{"compound": "O vacancy with added S near the amorphous SiO2/amorphous InGaZnO4 interface", "system": "in the amorphous SiO2, 5.6 Å away from interface 1", "method": "TASK", "remark": "one site in one model; one charge is only metastable; includes a wider rearrangement of the stack; the same calculation in HSE06 missed its lab check", "E_t − E_v (+2/+1), a-InGaZnO4 [eV]": -0.03}
{"compound": "quartz (silica)", "space_group": "P3221, No. 154", "system": "Zr-Sn pair (Zr_Si–Sn_Si), defect charge +1, electron spin 1/2, point symmetry ~C1", "method": "DD-PBE0 on HSE06 geometries", "total oxygen spin population [electrons]": 1.02, "total silicon spin population [electrons]": 0.00, "total tin spin population [electrons]": -0.01, "total zirconium spin population [electrons]": -0.01}